Computed values

Within DFT-HSE06, InBi [P63mc] is found to have a calculated energy gap of 0.0 eV.
Within DFT (LDA), Ag5FCl4 [I4/mmm] (+1% biaxial strain in the (100) plane) is found to have a calculated energy gap of 0.0 eV.
When unstrained Cu2O (Pn-3m) is measured, the band gap is 2.0 eV (bulk). Within GW (G₀W₀@PBE), Cu2O [Pn-3m] (+4.5% uniaxial strain along [110]) is found to have a calculated energy gap of 1.0 eV.
When unstrained ZnSe0.5Te0.5 (alloy, F-43m) is measured, the band gap is 2.12 eV. Within DFT-PBEsol, ordered ZnSe0.5Te0.5 [R3m] (-1% biaxial strain in the (0001) plane) is found to have a calculated energy gap of 0.5 eV.
ordered InP0.5As0.5 [P3m1] (-1.5% uniaxial strain along [0001]) was studied in GW (G₀W₀@PBE), where its calculated energy gap equals 0.7 eV.
Within PBE+D3(BJ), TaMoSe4 [P-6m2] (+3% uniaxial strain along [11-20]) is found to have a calculated energy gap of 0.0 eV.
Within DFT-PBEsol, HgZn5SeTe5 [P3m1] (remark: doubtful: the gap is so narrow that the bands may be crossed or inverted) is found to have a calculated energy gap of 0.0 eV.
Within PBE0@PBE, spinel MgGa2O4 [Fd-3m] (+1.5% biaxial strain in the (001) plane) is found to have a calculated energy gap of 5.9 eV.
ordered W0.25Mo0.75S1.5Se0.5 [Pmm2] (+2.4% shear strain between [100] and [001]) was studied in PBE+rVV10L, where its calculated energy gap equals 0.8 eV.
Within DFT-HSE06, Ge2BiSbTe5 [Cm] is found to have a calculated energy gap of 0.4 eV.
Hf2AlC MAX phase [P63/mmc] was studied in r²SCAN+rVV10, where its calculated energy gap equals 0.0 eV.
Within DFT-r2SCAN, Sc2O2Te [I4/mmm] is found to have a calculated energy gap of 0.4 eV.
Experimentally, unstrained Cu2Sb (P4/nmm) has a band gap of 0 eV (a metal, no gap). Within DFT-PBE, cuprostibite (Cu2Sb) (+1.5% biaxial strain in the (001) plane) is found to have a calculated energy gap of 0.0 eV.
GeSi2O6 [C2] (+1% biaxial strain in the (010) plane) was studied in HSE06@PBE, where its calculated energy gap equals 6.2 eV.
ordered Cd0.2Zn0.8O [R3m] (on the lattice of MgZn4O5) was studied in DFT-PBE, where its calculated energy gap equals 0.3 eV.
Measurements on unstrained BaTiO3 (Pm-3m) find a band gap of 3.41 eV (thermal gap from high-temperature equilibrium conductivity (above 600 C), conductivity minimum vs PO2). Within GLLB-SC, cubic perovskite BaTiO3 (-4.5% biaxial strain in the (110) plane) is found to have a calculated energy gap of 3.4 eV.